Computed values

Task: estimate the PBEsol ΔSCF on r²SCAN+rVV10 geometries result for a C atom (in C4H11O3P; bonded to 3 H and C) of reacted BuPO3H2 (bonded to the surface, from which Cl came loose) on Si(100)-(2×1) with two Cl atoms per dimer, one at each end (surface coverage 0.42 nm⁻²) (remark: not checked against measurements; other products may be lower).
Answer: core-level C 1s binding-energy shift (relative to C bonded to 3 H and C in gaseous BuPO3H2) -0.46 eV

Q: What does PBEsol ΔSCF on r²SCAN+rVV10 geometries give for a C atom (bonded to 3 H and C; one of 3 alike) of intact adsorbed tBuOH on (2×2)-O_hcp/Ru(0001) at θ_O = 0.25 (surface coverage 0.99 nm⁻²) (remark: not checked against measurements; the hole is probably overscreened in this small cell)?
A: The core-level C 1s binding-energy shift (relative to C bonded to 3 H and C in gaseous tBuOH, after adding the adsorbate-free surface's work function) is -0.47 eV.

Q: What does PBEsol ΔSCF on r²SCAN+rVV10 geometries give for a C atom (in C9H17N2Zr; bonded to 3 H and N; one of 4 alike) of reacted ZrCp(NMe2)3 (split into C9H17FN2Zr (with F from the slab, with no bond to the surface) and C2H6N (on Si)) on α-cristobalite SiO2(101) slab with a surface F density of 4.9 atoms/nm² (surface coverage 0.61 nm⁻²) (remark: not checked against measurements; other products may be lower)?
A: The ΔEB(C 1s) vs. gas-phase CpZr[N(CH3)2]3 (C bonded to 3 H and N) is 0.40 eV.

Task: estimate the r²SCAN ΔSCF on r²SCAN+rVV10 geometries result for a C atom (bonded to 3 H and N; one of 8 alike) of intact adsorbed Hf(NMe2)4 on fluorinated monoclinic HfO2(001), with 7.6 bridging F per nm² (coverage 0.95 per nm²) (remark: not checked against measurements; one of several forms of this termination; the surface is metastable, as it has a lower form).
Answer: core-level shift of C 1s, referenced to C bonded to 3 H and N in isolated Hf(NMe2)4, mean of 8 such atoms -0.12 eV, initial-state contribution to the C 1s core-level binding-energy shift relative to C bonded to 3 H and N in gaseous Hf(NMe2)4, averaged over 8 such atoms 0.96 eV and final-state (screening) contribution to the C 1s core-level shift relative to C bonded to 3 H and N in gaseous Hf(NMe2)4, a mean over 8 such atoms -1.08 eV

Task: estimate the HSE06 ΔSCF on r²SCAN+rVV10 geometries result for a C atom (bonded to 2 H, N and C; C-N 1.51 Å, C-C 1.52 Å) of intact adsorbed Hf(NEtMe)4 on clean AlN(10-10) (surface coverage 0.59 nm⁻²) (remark: not checked against measurements; partly dissociated, with a bond stretched by over 18%; at best metastable, as a reacted form is lower).
Answer: C 1s chemical shift referenced to the carbon atom bonded to 2 H, N and C in the free tetrakis(ethylmethylamido)hafnium molecule -0.62 eV

Q: What does PBEsol ΔSCF on r²SCAN+rVV10 geometries give for a C atom (in CH3; bonded to 3 H, and to C of the surface) of reacted InMe3 (split into CH3In (on C and Si), CH3 (on Si) and CH3 (on C)) on clean hexagonal 4H-SiC(11-20) (surface coverage 0.93 nm⁻²) (remark: not checked against measurements; other products may be lower)?
A: The C 1s BE shift relative to C coordinated to 3 H and one In in trimethylindium (TMI) vapor is 0.45 eV.

Q: What does r²SCAN ΔSCF on r²SCAN+rVV10 geometries give for a C atom (in C3H7AlO; bonded to 3 H and C; one of 2 alike) of the adsorbed product of the step O-H* + O-AlMe(OiPr)* → (O)2Al(OiPr)* + CH4 (earlier: AlMe2(OiPr) monomer binds at O-H and loses Me as CH4) on a-InGaZnO4 (6.9 OH/nm²) (surface coverage 0.86 nm⁻²) (remark: not checked against measurements; one small patch, and a learned potential made the glass; the surface is metastable, as it has a lower form; the product may have lower forms)?
A: The chemical shift of the C 1s binding energy against C with 3 H and one C as neighbours in the free AlMe2(OiPr) molecule is -0.62 eV, the initial-state part of the C 1s shift (relative to C bonded to 3 H and C in gaseous AlMe2(OiPr)) is 0.26 eV and the final-state (screening) contribution to the C 1s core-level binding-energy shift relative to C bonded to 3 H and C in gaseous AlMe2(OiPr) is -0.88 eV.

Q: What does PBEsol ΔSCF on r²SCAN+rVV10 geometries give for a C atom (in C7H9Ru; bonded to 3 C and Ru) of the adsorbed product of the step Ru(EtCp)2 → Ru(EtCp)* + EtCp* on Ir(111), with a quarter layer of O in fcc hollows (2×2) (coverage 0.98 per nm²) (remark: not checked against measurements; the product may have lower forms)?
A: The core-level C 1s binding-energy shift (relative to C bonded to 3 C and Ru in gaseous Ru(EtCp)2, after adding the adsorbate-free surface's work function) is 0.40 eV.

Q: What does PBEsol ΔSCF on r²SCAN+rVV10 geometries give for a C atom (bonded to O and 2 C, and to 2 Ta of the surface) of intact adsorbed acetylacetone (enol) on clean Ta(110) (surface coverage 0.81 nm⁻²) (remark: not checked against measurements)?
A: The core-level C 1s binding-energy shift (relative to C bonded to O and 2 C in gaseous Hacac, 1.25, 1.43 and 1.50 Å from its heavy neighbours, after adding the adsorbate-free surface's work function) is -2.03 eV.

Q: What does PBEsol ΔSCF on r²SCAN+rVV10 geometries give for a C atom (bonded to H and 2 C, and to Rh of the surface; one of 3 alike) of intact adsorbed Pt(MeCp)Me3 on clean Rh(111) (surface coverage 1.01 nm⁻²) (remark: not checked against measurements; partly dissociated, with a bond stretched by over 18%)?
A: The core-level C 1s binding-energy shift (relative to C bonded to H, 2 C and Pt in gaseous Pt(MeCp)Me3, a mean over 3 such atoms, after adding the adsorbate-free surface's work function) is -1.11 eV.

Task: estimate the HSE06 ΔSCF on r²SCAN+rVV10 geometries result for a C atom (bonded to H, 2 C and Zr) of intact adsorbed ZrCp(NMe2)3 on bare β-Si3N4(0001) (coverage 0.67 per nm²) (remark: not checked against measurements; the surface is metastable, as it has a lower form; partly dissociated, with a bond stretched by over 18%).
Answer: C 1s core-level shift (CLS) vs. C bonded to H, 2 C and Zr in gas-phase ZrCp(NMe2)3 -0.71 eV

Q: What does HSE06 ΔSCF on r²SCAN+rVV10 geometries give for a C atom (bonded to O and 2 C) of intact adsorbed hexafluoroacetylacetone (enol) on clean MgO(100) (surface coverage 0.71 nm⁻²) (remark: not checked against measurements; at best metastable, as a reacted form is lower; a bond of the surface opens; less sure, as electrons probably drifted into a level that the hole pulls down)?
A: The C 1s ΔBE (ref. C in gas-phase hfacH, bonded to O and 2 C, bonds to non-H atoms 1.31, 1.36 and 1.52 Å) is -3.02 eV.

Task: estimate the HSE06 ΔSCF result for a C atom (bonded to 4 Si at 1.86 to 1.93 Å; 3.7 Å from the defect's centre; 3.8 Å into the 4H-SiC from the interface) at interstitial H (charge -1; 6.8 Å into the 4H-SiC from the interface) in a stack of N-incorporated SiO2 on 4H-SiC(11-20) (remark: atoms' shifts narrowly missed their lab check; one small model of the interface).
Answer: C 1s binding energy shift with respect to the same atom without the defect -0.57 eV

Q: What does RPBE ΔSCF on r²SCAN+rVV10 geometries give for a C atom (bonded to H and 2 C, and to 2 W of the surface; C-C 1.45 to 1.47 Å, C-surface W 2.37 to 2.52 Å) of intact adsorbed benzotriazole on clean W(110) (surface coverage 0.88 nm⁻²) (remark: not checked against measurements)?
A: The core-level C 1s binding-energy shift (relative to C bonded to H and 2 C in gaseous benzotriazole, 1.38 and 1.40 Å from its heavy neighbours, after adding the adsorbate-free surface's work function) is -0.84 eV.

Task: estimate the RPBE ΔSCF on r²SCAN+rVV10 geometries result for a C atom (in C2H6N; bonded to 3 H and N; one of 2 alike) of the adsorbed product of the step SiMe3(NMe2) → SiMe3* + NMe2* on clean Au(111) (surface coverage 0.86 nm⁻²) (remark: not checked against measurements; the real surface's full reconstruction is left out; the product may have lower forms).
Answer: core-level C 1s binding-energy shift (relative to C bonded to 3 H and N in gaseous SiMe3(NMe2), after adding the adsorbate-free surface's work function) -1.38 eV

Q: What does r²SCAN ΔSCF on r²SCAN+rVV10 geometries give for a C atom (in C12H33N4Zr; bonded to 2 H, N and C; one of 4 alike) of reacted Zr(NEtMe)4 (turned into C12H33N4Zr (with H from the slab, on O)) on amorphous Al2O3 with 7.2 OH per nm² (coverage 0.45 per nm²) (remark: not checked against measurements; one small patch, and a learned potential made the glass; the surface is metastable, as it has a lower form; other products may be lower)?
A: The C 1s binding energy shift relative to the C bonded to 2 H, N and C in Zr(NEtMe)4 vapor is 0.03 eV, the initial-state part of the C 1s shift (relative to C bonded to 2 H, N and C in gaseous Zr(NEtMe)4) is 0.61 eV and the final-state (screening) part of the C 1s shift (relative to C bonded to 2 H, N and C in gaseous Zr(NEtMe)4) is -0.58 eV.

Task: estimate the r²SCAN ΔSCF on r²SCAN+rVV10 geometries result for a C atom (bonded to H, 2 C and Mg; one of 4 alike) of intact adsorbed MgCp2 on clean GaN(10-10) (surface coverage 1.01 nm⁻²) (remark: not checked against measurements; partly dissociated, with a bond stretched by over 18%).
Answer: C 1s binding energy shift relative to C bonded to H, 2 C and Mg in gas-phase MgCp2 -0.25 eV, ΔEIS(C 1s) vs. C bonded to H, 2 C and Mg in gaseous MgCp2 1.29 eV and final-state component of the C 1s core-level shift (CLS) vs. C bonded to H, 2 C and Mg in gas-phase magnesocene -1.54 eV

Q: What does RPBE ΔSCF on r²SCAN+rVV10 geometries give for a C atom (in C8H21N2Si; bonded to 2 H, N and C; one of 4 alike) of reacted SiH2(NEt2)2 (split into C8H21N2Si (on O) and H (on Mo)) on Mo(110) slab with a p(2×1) array of O adatoms in threefold-coordinated hollows (½ monolayer) (surface coverage 0.55 nm⁻²) (remark: not checked against measurements; other products may be lower)?
A: The core-level C 1s binding-energy shift (relative to C bonded to 2 H, N and C in gaseous SiH2(NEt2)2, after adding the adsorbate-free surface's work function) is -0.53 eV.

Task: estimate the HSE06 ΔSCF on r²SCAN+rVV10 geometries result for a C atom (bonded to 3 H and N; C-N 1.46 Å; one of 7 alike) of intact adsorbed Zr(NMe2)4 on hydroxylated m-ZrO2(-111) at a bridging OH coverage of 4.5 nm⁻² (surface coverage 0.75 nm⁻²) (remark: not checked against measurements; a bond of the surface opens).
Answer: C 1s CLS relative to gas-phase Zr(NMe2)4 reference (C bonded to 3 H and N, mean over 8 atoms) -1.04 eV

Q: What does r²SCAN ΔSCF on r²SCAN+rVV10 geometries give for a C atom (bonded to 3 H and N; one of 3 alike) of intact adsorbed NMe3 on clean Ge(100)-p(2×2) with buckled dimers (surface coverage 0.78 nm⁻²) (remark: not checked against measurements)?
A: The core-level C 1s binding-energy shift (relative to C bonded to 3 H and N in gaseous NMe3) is -0.31 eV, the initial-state part of the C 1s shift (relative to C bonded to 3 H and N in gaseous NMe3) is 1.69 eV and the final-state (screening) part of the C 1s shift (relative to C bonded to 3 H and N in gaseous NMe3) is -2.00 eV.

Task: estimate the RPBE ΔSCF on r²SCAN+rVV10 geometries result for a C atom (in C6H5CoO; bonded to H, 2 C and Co; one of 3 alike) of the adsorbed product of the step CoCp(CO)2 → Co(C5H5)(CO)* + CO* on clean Cu(110) (surface coverage 0.93 nm⁻²) (remark: not checked against measurements; the product may have lower forms).
Answer: core-level C 1s binding-energy shift (relative to C bonded to H, 2 C and Co in gaseous CoCp(CO)2, after adding the adsorbate-free surface's work function) -1.97 eV

Q: What does PBEsol ΔSCF on r²SCAN+rVV10 geometries give for a C atom (bonded to 3 H and C; one of 4 alike) of intact adsorbed Hf(NEtMe)4 on clean Al(111) (surface coverage 0.69 nm⁻²) (remark: not checked against measurements; the hole is probably overscreened in this small cell; a charge-transfer final state, so the main line may lie higher)?
A: The core-level C 1s binding-energy shift (relative to C bonded to 3 H and C in gaseous Hf(NEtMe)4, after adding the adsorbate-free surface's work function) is -0.43 eV.

Q: What does r²SCAN ΔSCF on r²SCAN+rVV10 geometries give for a C atom (in C2H5Ga; bonded to 2 H, C and Ga) of the adsorbed product of the step O-H* + O-GaEt2* → (O)2GaEt* + C2H6 (earlier: GaEt3 binds at O-H and loses Et as C2H6) on SnO2(110) (rutile), hydroxylated, with 4.7 terminal OH/nm² and 4.7 bridging OH/nm² (surface coverage 0.78 nm⁻²) (remark: not checked against measurements; the product may have lower forms)?
A: The core-level binding-energy shift of C 1s with respect to C bonded to 2 H, C and Ga in GaEt3 vapor is -0.39 eV, the initial-state C 1s CLS relative to C bonded to 2 H, C and Ga in gas-phase TEGa is 0.69 eV and the final-state (screening) part of the C 1s shift (relative to C bonded to 2 H, C and Ga in gaseous GaEt3) is -1.08 eV.